DFT results

Hf3Cu2Ga (Fd-3m), interstitial N
functional: r²SCAN
change in the cell's net magnetic moment due to a single nitrogen interstitial: 0.00 μB